{"compound": "Nb self-diffusion along the Σ3 (112)[1-10] symmetric tilt grain boundary in bcc Nb", "method": "DFT-r2SCAN", "remark": "this method missed its lab check", "Nb vacancy migration energy along [1-10] [eV]": 0.61, "Nb vacancy migration energy along [11-1] [eV]": 0.40, "Em^SIA along [11-1] for Nb [eV]": 0.00}